* LaCu₂Ga₃ (P6/mmm), ε_biax = -0.8% in the (10-10) plane: r2SCAN+SOC density of states within about 0.2 eV of the Fermi level 0.285 states/eV per atom, energy relative to the unstrained cell 1.247 meV/atom, mean in-plane stress, positive in tension -1.410 GPa
* CaPtLi₂ (P4/mmm), same cell size and shape as CaPtAu₂: optPBE-vdW density of states within about 0.2 eV of the Fermi level 0.350 states/eV per atom, Drude plasma energy (mean over directions) 4.402 eV, Drude plasma energy (in the basal plane) 3.748 eV, Drude plasma energy (along c) 5.480 eV, resistivity times mean free path, ρλ (mean over directions) 16.75 10⁻¹⁶ Ω m², resistivity times mean free path, ρλ (in the basal plane) 24.47 10⁻¹⁶ Ω m²
* NbNiSi (P4/nmm): HISS+SOC density of states within about 0.2 eV of the Fermi level 0.569 states/eV per atom
* trigonal BaSi₂, external pressure of 6 GPa: MS2 density of states within about 0.2 eV of the Fermi level 0.312 states/eV per atom, mean Fermi velocity 5.982 10⁵ m/s
* Ti₅Ir (Cmmm): DFT-r2SCAN density of states within about 0.2 eV of the Fermi level 1.229 states/eV per atom
* Nb₂WRuC₄ (P3m1): DFT-r2SCAN density of states within about 0.2 eV of the Fermi level 0.413 states/eV per atom
* W₄C₃ (R3m): DFT-HSE06 density of states within about 0.2 eV of the Fermi level 0.389 states/eV per atom
* Zr4InSiC2 (P-6m2): DFT-HSE06 density of states within about 0.2 eV of the Fermi level 0.320 states/eV per atom
* InAl (C2/m): DFT-HSE06 (remark: doubtful: it relaxed to a cell whose proportions differ from the given one's by over 8%) density of states within about 0.2 eV of the Fermi level 0.339 states/eV per atom, mean Fermi velocity 15.79 10⁵ m/s
* WC-type TaC: rSCAN density of states within about 0.2 eV of the Fermi level 0.799 states/eV per atom, mean Fermi velocity 3.752 10⁵ m/s
* CaAl₃Ge (Cm): DFT-PBEsol density of states within about 0.2 eV of the Fermi level 0.480 states/eV per atom, Drude plasma energy (mean over directions) 5.142 eV, resistivity times mean free path, ρλ (mean over directions) 13.06 10⁻¹⁶ Ω m²
* Ti₂HfSb (P4/mmm), same cell size and shape as Ti₂NbSb: rSCAN density of states within about 0.2 eV of the Fermi level 1.020 states/eV per atom, mean Fermi velocity 2.575 10⁵ m/s
* Ta₂Si₃C₄Ge (I-4m2): optB88-vdW density of states within about 0.2 eV of the Fermi level 0.553 states/eV per atom
* MgMoIr₂ (P4/mmm): WC density of states within about 0.2 eV of the Fermi level 0.580 states/eV per atom, mean Fermi velocity 5.837 10⁵ m/s
* LaTi₂Ga₂ (I4/mmm): WC density of states within about 0.2 eV of the Fermi level 1.077 states/eV per atom, spin polarisation near the Fermi level 7.93 %, largest spin moment on one atom 0.679 μB
* NaZr₂BiTe₂ (R-3m), external pressure of 3 GPa: DFT-PBEsol density of states within about 0.2 eV of the Fermi level 0.425 states/eV per atom
* MgZnSSe (P4/mmm): revTPSS density of states within about 0.2 eV of the Fermi level 0.110 states/eV per atom
* Hf₂ZnGa₃ (R-3m): r2SCAN+SOC density of states within about 0.2 eV of the Fermi level 0.370 states/eV per atom
* BaCuAl3 (I4mm): DFT-HSE06 density of states within about 0.2 eV of the Fermi level 0.376 states/eV per atom
* Ti₅MoCo₄ (P4/mmm), ε_biax = +0.75% in the (110) plane: DFT-PBEsol density of states within about 0.2 eV of the Fermi level 1.028 states/eV per atom, energy relative to the unstrained cell 1.217 meV/atom, mean in-plane stress, positive in tension 1.882 GPa
* Heusler FeCo₂Ge: MS0 density of states within about 0.2 eV of the Fermi level 0.246 states/eV per atom, mean Fermi velocity 6.522 10⁵ m/s, spin polarisation near the Fermi level 27.11 %, largest spin moment on one atom 3.046 μB
* RbCo2P2 (I4/mmm), on the lattice of CsCo2P2: PBEsol+SOC density of states within about 0.2 eV of the Fermi level 0.490 states/eV per atom
* ScAgCuIn (F-43m), ε_biax = +2% in the (001) plane: DFT-r2SCAN density of states within about 0.2 eV of the Fermi level 0.361 states/eV per atom, mean Fermi velocity 6.174 10⁵ m/s, energy relative to the unstrained cell 3.966 meV/atom, mean in-plane stress, positive in tension 1.640 GPa
* CaF2-type NiSi₂: TPSS density of states within about 0.2 eV of the Fermi level 0.305 states/eV per atom, mean Fermi velocity 6.484 10⁵ m/s
* K₂AuBr₂Cl₂ (Cmmm), biaxially strained by -1.5% in the (001) plane, cell otherwise fixed: r2SCAN+D4+SOC density of states within about 0.2 eV of the Fermi level 0.428 states/eV per atom, energy relative to the unstrained cell 1.837 meV/atom, mean in-plane stress, positive in tension -0.688 GPa
* Pd5Ge (C2/m), on the lattice of Ni5Ge: DFT (LDA) density of states within about 0.2 eV of the Fermi level 0.577 states/eV per atom
* Ti (P6/mmm), -1.2% uniaxial strain along [1-100]: rSCAN (remark: doubtful: the average over energy may be far from the value at the Fermi level itself, and can even change the other way) density of states within about 0.2 eV of the Fermi level 0.835 states/eV per atom
* Sc3AlPb (Pm-3m): WC density of states within about 0.2 eV of the Fermi level 0.452 states/eV per atom
* ZrCo₃B (Pm-3m), same cell size and shape as ZrRh₃B: HSE12s density of states within about 0.2 eV of the Fermi level 0.393 states/eV per atom, spin polarisation near the Fermi level -31.13 %, largest spin moment on one atom 2.331 μB
* L12 VPt₃, under uniaxial strain of -1.5% in the [001] direction: WC density of states within about 0.2 eV of the Fermi level 1.097 states/eV per atom, spin polarisation near the Fermi level 73.71 %, largest spin moment on one atom 1.416 μB; vs experiment: unstrained VPt3 (phase not stated): ordered moment 1 μB (for V, 1.7 K, atomically ordered)
* MnCrAl (P4/nmm): DFT-PBEsol density of states within about 0.2 eV of the Fermi level 0.828 states/eV per atom, shear modulus (Hill average) 130.0 GPa, Young's modulus (Hill average) 323.4 GPa, elastic constant C11 374.6 GPa, elastic constant C12 124.4 GPa, elastic constant C13 148.5 GPa
* 2H-NbS₂ (P6₃/mmc), under uniaxial strain of +3% in the [11-20] direction: HSE06+D3(BJ) density of states within about 0.2 eV of the Fermi level 0.709 states/eV per atom, energy relative to the unstrained cell 8.862 meV/atom, uniaxial stress, positive in tension 4.834 GPa